Calculations on BaSrPdZn [R3m] (on the lattice of BaSrPdAl) with r2SCAN yield a c-axis resistivity scaling figure of merit (ρ<sub>0λ</sub>) of 31.21 10⁻¹⁶ Ω m².
Calculations on Sr<sub>2</sub>Al<sub>3</sub>Ge [P-6m2] with r2SCAN yield a c-axis resistivity scaling figure of merit (ρ<sub>0λ</sub>) of 83.83 10⁻¹⁶ Ω m².
With r2SCAN, we obtain for ordered Hf<sub>0.8</sub>Zr<sub>0.2</sub> [I4/m] (lattice fixed to that of Sc<sub>4</sub>Zr) a c-axis resistivity scaling figure of merit (ρ<sub>0λ</sub>) of 11.37 10⁻¹⁶ Ω m².
With r2SCAN, we obtain for tetragonal Lu2ZrInO [P4/mmm, tetragonal] a c-axis resistivity scaling figure of merit (ρ<sub>0λ</sub>) of 17.04 10⁻¹⁶ Ω m².
Calculations on AuIn<sub>2</sub> [P4/mmm] with r2SCAN yield a c-axis resistivity scaling figure of merit (ρ<sub>0λ</sub>) of 13.62 10⁻¹⁶ Ω m².
With r2SCAN, we obtain for Y<sub>3</sub>ZnAl<sub>2</sub> [P4/mmm] a c-axis resistivity scaling figure of merit (ρ<sub>0λ</sub>) of 31.39 10⁻¹⁶ Ω m².
Calculations on Zn<sub>4</sub>Si [I-42m] with r2SCAN yield a c-axis resistivity scaling figure of merit (ρ<sub>0λ</sub>) of 11.38 10⁻¹⁶ Ω m².
Calculations on tetragonal SrCa2AuN [P4/mmm, tetragonal] with r2SCAN yield a c-axis resistivity scaling figure of merit (ρ<sub>0λ</sub>) of 21.68 10⁻¹⁶ Ω m².
Calculations on ordered CuIn<sub>0.5</sub>Ga<sub>0.5</sub> [P4/mmm] with r2SCAN yield a c-axis resistivity scaling figure of merit (ρ<sub>0λ</sub>) of 11.22 10⁻¹⁶ Ω m².
With PBEsol, we obtain for TiMoAl [P6<sub>3</sub>/mmc] (lattice fixed to that of TiNbAl) a c-axis resistivity scaling figure of merit (ρ<sub>0λ</sub>) of 16.99 10⁻¹⁶ Ω m².
Calculations on Ta<sub>2</sub>W<sub>2</sub>Ag [I4/mmm] (lattice fixed to that of Ta<sub>2</sub>W<sub>2</sub>Ru) with r2SCAN yield a c-axis resistivity scaling figure of merit (ρ<sub>0λ</sub>) of 17.73 10⁻¹⁶ Ω m².
With SOGGA, we obtain for Ag<sub>4</sub>Si [I-42m] a c-axis resistivity scaling figure of merit (ρ<sub>0λ</sub>) of 35.54 10⁻¹⁶ Ω m².